DFT results

According to PBEsol, AlCuRh (F-43m) has an elastic-constant Debye temperature TD of 131.3 K.